| Formula | System | Method | Remark | Maximum of the total ionization cross section σ_ion(E) for electron collisions [Å²] | Electron energy E_max at peak ionization cross section [eV] |
|---|---|---|---|---|---|
| gaseous BH2Me | name: methylborane | binary-encounter-Bethe (BEB) theory on Hartree-Fock orbitals with an ωB97M-V threshold | not checked against measurements | 5.69 | 71 |